DFT results

According to DFT-PBEsol, IrCo5 [P-62m] (+2.4% shear strain between [1-100] and [0001]) has a mean nearest-neighbour distance of 2.459 angstrom, a shortest center-to-vertex distance in the Co coordination polyhedron of 2.451 angstrom and a longest Co–X distance (X = first-shell neighbor) of 2.571 angstrom.

According to DFT-r2SCAN, GaNi₃ [I4/mmm, tetragonal] (+1.5% strain along [110], no Poisson relaxation) has a mean nearest-neighbour distance of 2.479 angstrom, a shortest center-to-vertex distance in the Ga coordination polyhedron of 2.479 angstrom and a longest Ga–X distance (X = first-shell neighbor) of 2.614 angstrom.

At the DFT-r2SCAN level, Ga₅FeNb [P4/mmm, tetragonal] (at the lattice parameters of ZrFeGa₅) shows a mean nearest-neighbour distance of 2.555 angstrom and a Nb-site bond length averaged over the 12 nearest neighbours of 2.881 angstrom.

According to DFT-r2SCAN, Cd4GeTe5 [R-3m] (on the lattice of Cd4SnTe5) has a mean nearest-neighbour distance of 3.038 angstrom and a Ge-site bond length averaged over the 6 nearest neighbours of 3.026 angstrom.

According to DFT-r2SCAN, Bi₂Sc₆SbTe₃ [C2/m, monoclinic] (-4.5% biaxial (001) strain at constant perpendicular cell length) has a mean nearest-neighbour distance of 2.849 angstrom, a shortest center-to-vertex distance in the Bi coordination polyhedron of 2.883 angstrom and a longest Bi–X distance (X = first-shell neighbor) of 2.884 angstrom.

At the DFT-r2SCAN level, zinc metagermanate ilmenite (-2.25% biaxial (11-20) strain at constant perpendicular cell length) shows a mean nearest-neighbour distance of 1.873 angstrom, a shortest center-to-vertex distance in the O coordination polyhedron of 1.845 angstrom and a longest O–X distance (X = first-shell neighbor) of 1.978 angstrom.

At the DFT-r2SCAN level, Ga₂B₂N₃As [R3m, rhombohedral] (at the lattice parameters of Ga₂B₂N₃P) shows a mean nearest-neighbour distance of 1.713 angstrom and an As-site bond length averaged over the 3 nearest neighbours of 1.949 angstrom.

At the DFT-HSE06 level, cinnabar-type mercury telluride (-3.6% strain along [0001], no Poisson relaxation) shows a mean nearest-neighbour distance of 2.704 angstrom, a shortest center-to-vertex distance in the Hg coordination polyhedron of 2.704 angstrom and a longest Hg–X distance (X = first-shell neighbor) of 2.704 angstrom.

At the DFT-r2SCAN level, Sn₄NiPd [P4/mmm, tetragonal] (+2.25% strain along [001], no Poisson relaxation) shows a mean nearest-neighbour distance of 2.751 angstrom, a shortest center-to-vertex distance in the Sn coordination polyhedron of 2.738 angstrom and a longest Sn–X distance (X = first-shell neighbor) of 3.413 angstrom.

According to DFT-r2SCAN, Ag₂SiS₃ [Cc, monoclinic] (at the lattice parameters of Ag₂GeS₃) has a mean nearest-neighbour distance of 2.262 angstrom and a Si-site bond length averaged over the 4 nearest neighbours of 2.173 angstrom.

At the DFT-PBEsol level, Nb₂WO₆ [C2, monoclinic] (at the lattice parameters of WTi₂O₆) shows a mean nearest-neighbour distance of 1.872 angstrom and a Nb-site bond length averaged over the 4 nearest neighbours of 1.882 angstrom.

At the DFT-PBEsol level, CoTi₂ [I4/mmm, tetragonal] (+2.4% strain along [110], no Poisson relaxation) shows a mean nearest-neighbour distance of 2.554 angstrom, a shortest center-to-vertex distance in the Ti coordination polyhedron of 2.554 angstrom and a longest Ti–X distance (X = first-shell neighbor) of 3.257 angstrom.